First-principles data

Crystal  Symmetry  Case  Functional  Result
orthorhombic Ce₂O₂Cl₅  Cmmm  -0.75% equibiaxial strain in (010)  r²SCAN  distance from chlorine to the furthest atom in its first coordination sphere 3.510 Å; strain component in the direction normal to (010) 0.340 %
rhombohedral CuNiO₂  R3̄m  -  r²SCAN  magnetic moment per atom 0.2 μ_B/atom
Co2PdPtNi5  P-1  P-1 order with 0% unlike pairs  HSE06  theoretical Eg 0.0 eV
rhombohedral Hf₃Mn₄Al  R3̄m  -  PET-OMat-S (machine-learned potential)  enthalpy of formation -0.2 eV atom⁻¹